DFT results

compound	space group	case	method	remark	net moment [μB/atom]
CrCu5P	P4/mmm, tetragonal	-	DFT (r2SCAN)	not the ground state	0.62
Ni3Cd	I4/mmm, tetragonal	on the lattice of Ni3Ga	OFR2	-	0.25
UFe4Si4	I4/m, tetragonal	+3.6% biaxial strain in the (001) plane, other dimensions held	HISS	not the ground state	0.26
VSn2PtS8	P2/m, monoclinic	-3.6% uniaxial strain along [100]	HSE03	doubtful: the cells may be in different spin or electronic states, so their differences needn't come from the stated change	0.08